Calculated properties

- palladium thallium fluoride (PdTl<sub>2</sub>F<sub>5</sub>) (P4/mmm, no. 123): DFT-PBEsol (remark: doubtful: the k-mesh, or the interpolation on it, may be too coarse) electronic density of states near the Fermi level (within about 0.4 eV) 0.112 states/eV per atom
- titanium niobium gallium carbide (Ti<sub>2</sub>Nb<sub>2</sub>GaC<sub>3</sub>) (P6<sub>3</sub>/mmc, no. 194): r2SCAN+rVV10 electronic density of states near the Fermi level (within about 0.4 eV) 0.426 states/eV per atom